Calculated properties

hybrid DFT (HSE06) run on Ag2TeSeS2 (Cc) finished: theoretical E_gap = 1.89 eV
DFT (r2SCAN) run on TiV₃Pd₁₂ (P4/mmm, tetragonal) finished: V/N = 14.7 Å³/atom